AgCuSi2Sr (I-4m2) was studied in DFT (r2SCAN), where its cell volume per atom equals 18.8 Å³/atom.
Cu9Mn3P7Pr2 (P-6) was studied in DFT (r2SCAN), where its shear modulus μ equals 58.9 GPa, its E-modulus equals 151 GPa, its Poisson's ratio equals 0.28, its ρ_calc equals 6.68 g/cm3, its modulus of hydrostatic compression equals 115 GPa and its elastic anisotropy index Aᵁ equals 0.05.